Calculated properties

With WC, we obtain for cubic MnTcF<sub>6</sub> (space group #225) (in the ferromagnetic phase) a magnetic moment of 0.25 μ_B/atom.
Calculations on K3CeAs2S8 (space group P21/c) (on the lattice of K3CeP2S8) with DFT (PBEsol) yield a magnetic moment of 0.07 μ_B/atom.
Calculations on Cu2CoCrO4 (space group P-3m1) (spins parallel) with HSE06 hybrid DFT yield a magnetic moment of 0.38 μ_B/atom.
Calculations on monoclinic PdFe<sub>2</sub>Te<sub>4</sub> (space group #12) with rMS-RPBEl yield a magnetic moment of 0.37 μ_B/atom.
With DFT (PBEsol), we obtain for monoclinic Ba<sub>2</sub>VO<sub>3</sub> (space group #12) a magnetic moment of 0.00 μ_B/atom.
Calculations on stannite CuMn<sub>2</sub>InSe<sub>4</sub> (uniaxial strain ∥ [110]: +0.5%) with r²SCAN+rVV10 yield a magnetic moment of 0.00 μ_B/atom.
Calculations on hexagonal Fe<sub>6</sub>BSi<sub>2</sub> (space group #189) (+3% isotropic strain within the (0001) plane) with DFT-LDA yield a magnetic moment of 1.30 μ_B/atom.
With rev-vdW-DF2, we obtain for monoclinic MnPS<sub>3</sub> (manganese phosphorus trisulfide) (space group #12) a magnetic moment of 0.00 μ_B/atom.
Calculations on Rh3Co5 (space group I-4m2) with rMS-RPBEl yield a magnetic moment of 1.44 μ_B/atom.
With DFT-LDA, we obtain for tetragonal VMnFeMg (space group #131) (remark: doubtful) a magnetic moment of 0.68 μ_B/atom.
With DFT (PBEsol), we obtain for tetragonal GdMnRuGe<sub>2</sub> (space group #119) (+2% isotropic strain within the (001) plane) a magnetic moment of 0.88 μ_B/atom.
Calculations on hexagonal Mn<sub>6</sub>NiAs<sub>2</sub> (space group #189) with HISS yield a magnetic moment of 3.11 μ_B/atom.